Computed values

r²SCAN shifted to the HSE06 gap predicts that LiCdF4 (space group P-1) has a n_∞ of 1.77, an ion-clamped dielectric constant of 3.12, a real part of the complex refractive index at 589 nm of 1.95, a long-wavelength birefringence of 0.712, a birefringence value (Δn) at λ = 589 nm of 1.053 and an absorption threshold for vertical transitions at α = 1 μm⁻¹ of 2.87 eV.
r²SCAN shifted to the HSE06 gap gives Ba1 Na1 O6 W1 Y1 (space group F-43m, #216) a n_∞ of 2.04, an ion-clamped dielectric constant of 4.14, a real part of the complex refractive index at 589 nm of 2.09, an Abbe number (ν_d) of 24, an absorption threshold for vertical transitions at α = 1 μm⁻¹ of 4.40 eV and a computed absorption onset relative to the band gap of 0.47 eV.
r²SCAN shifted to the HSE06 gap predicts that Cs1 Mo1 Nb1 O6 (space group P3, #143) has a n_∞ of 1.96, an ion-clamped dielectric constant of 3.86, a real part of the complex refractive index at 589 nm of 2.02, a long-wavelength birefringence of 0.208, a birefringence value (Δn) at λ = 589 nm of 0.236 and an Abbe number (ν_d) of 23.
r²SCAN shifted to the HSE06 gap predicts that Cr2 K1 O8 Tb1 (space group P212121, #19) has a n_∞ of 2.03, an ion-clamped dielectric constant of 4.13, a real part of the complex refractive index at 589 nm of 2.11, a long-wavelength birefringence of 0.037, a birefringence value (Δn) at λ = 589 nm of 0.040 and an Abbe number (ν_d) of 17.
r²SCAN+rVV10 shifted to the HSE06 gap predicts that Bi1 Mg1 Sb1 Sr2 (space group Cmc21, #36) has a n_∞ of 3.09, an ion-clamped dielectric constant of 9.53, a real part of the complex refractive index at 589 nm of 4.01, a long-wavelength birefringence of 0.063, a birefringence value (Δn) at λ = 589 nm of 0.491 and an absorption threshold for vertical transitions at α = 1 μm⁻¹ of 1.40 eV.
r²SCAN shifted to the HSE06 gap gives Sr(NO2)2·H2O (space group P21) a n_∞ of 1.59, an ion-clamped dielectric constant of 2.52, a real part of the complex refractive index at 589 nm of 1.61, a long-wavelength birefringence of 0.074, a birefringence value (Δn) at λ = 589 nm of 0.078 and an Abbe number (ν_d) of 37. Experimentally, Sr(NO2)2(H2O) (phase not stated) has a refractive index of 1.588 (at 589 nm).
r²SCAN+rVV10 shifted to the HSE06 gap gives orthorhombic Sb2Se3 (space group Pnma, #62) a n_∞ of 3.30, an ion-clamped dielectric constant of 10.9, a real part of the complex refractive index at 589 nm of 3.89, a long-wavelength birefringence of 0.245, a birefringence value (Δn) at λ = 589 nm of 0.754 and an absorption threshold for vertical transitions at α = 1 μm⁻¹ of 1.29 eV. As measured, it has a refractive index of 5.132 (at 633 nm, crystalline state, ellipsometry) and an electronic permittivity of 14.5 (Sb2S3 type, single crystal, in the basal plane, 90 K, infrared reflectivity).
r²SCAN+U shifted to the HSE06 gap predicts that Ba5Co4MnO14 (space group P21) has a n_∞ of 2.30, an ion-clamped dielectric constant of 5.31, a real part of the complex refractive index at 589 nm of 2.54, a long-wavelength birefringence of 0.109, a birefringence value (Δn) at λ = 589 nm of 0.197 and an absorption threshold for vertical transitions at α = 1 μm⁻¹ of 1.90 eV.
r²SCAN shifted to the HSE06 gap gives Cd3 H12 Ir2 (space group P1, #1) a n_∞ of 2.22, an ion-clamped dielectric constant of 4.91, a real part of the complex refractive index at 589 nm of 2.29, a long-wavelength birefringence of 0.056, a birefringence value (Δn) at λ = 589 nm of 0.065 and an Abbe number (ν_d) of 24.
r²SCAN+rVV10 shifted to the HSE06 gap gives Ca1 Ge1 Te2 (space group R-3m, #166) a n_∞ of 3.45, an ion-clamped dielectric constant of 11.9, a real part of the complex refractive index at 589 nm of 4.50, a long-wavelength birefringence of 0.190, a birefringence value (Δn) at λ = 589 nm of 0.726 and an absorption threshold for vertical transitions at α = 1 μm⁻¹ of 2.10 eV.
r²SCAN+rVV10 shifted to the HSE06 gap gives ordered RaTe0.75Se0.25 (space group Cmmm, #65) a n_∞ of 2.26, an ion-clamped dielectric constant of 5.12, a real part of the complex refractive index at 589 nm of 2.44, a long-wavelength birefringence of 0.002, a birefringence value (Δn) at λ = 589 nm of 0.002 and an absorption threshold for vertical transitions at α = 1 μm⁻¹ of 2.80 eV.
r²SCAN shifted to the HSE06 gap gives Am1 S6 Y3 (space group P21/m, #11) a n_∞ of 2.78, an ion-clamped dielectric constant of 7.73, a real part of the complex refractive index at 589 nm of 2.28, a long-wavelength birefringence of 0.343, a birefringence value (Δn) at λ = 589 nm of 0.690 and an absorption threshold for vertical transitions at α = 1 μm⁻¹ of 1.23 eV.
r²SCAN+U shifted to the HSE06 gap predicts that Ca1 Cl6 Mg1 Mn1 (space group P42nm, #102) has a n_∞ of 1.72, an ion-clamped dielectric constant of 2.97, a real part of the complex refractive index at 589 nm of 1.75, a long-wavelength birefringence of 0.022, a birefringence value (Δn) at λ = 589 nm of 0.022 and an Abbe number (ν_d) of 45.
r²SCAN+rVV10 shifted to the HSE06 gap gives Al1 Hg2 K1 Se4 (space group I222, #23) a n_∞ of 2.46, an ion-clamped dielectric constant of 6.04, a real part of the complex refractive index at 589 nm of 2.69, a long-wavelength birefringence of 0.482, a birefringence value (Δn) at λ = 589 nm of 0.584 and an absorption threshold for vertical transitions at α = 1 μm⁻¹ of 2.43 eV.
r²SCAN+rVV10 shifted to the HSE06 gap predicts that Ba1 Cu1 La1 Te3 (space group P21/m, #11) has a n_∞ of 2.71, an ion-clamped dielectric constant of 7.32, a real part of the complex refractive index at 589 nm of 3.13, a long-wavelength birefringence of 0.128, a birefringence value (Δn) at λ = 589 nm of 0.267 and an absorption threshold for vertical transitions at α = 1 μm⁻¹ of 2.02 eV.
r²SCAN+rVV10 shifted to the HSE06 gap gives Br2 Ca1 I2 Na2 (space group C2/m, #12) a n_∞ of 1.82, an ion-clamped dielectric constant of 3.30, a real part of the complex refractive index at 589 nm of 1.86, a long-wavelength birefringence of 0.056, a birefringence value (Δn) at λ = 589 nm of 0.065 and an Abbe number (ν_d) of 27.